Crystal & Symmetry & Theory & Remark & Result \\
\hline
As$_{2}$Te$_{2}$Se & Immm & DFT (PBEsol) & without LO-TO splitting & highest Γ-point phonon frequency 182 cm-1 \\
Rb$_{4}$BeAs$_{2}$ & R-3m & r2SCAN meta-GGA & - & formation energy -0.54 eV per atom \\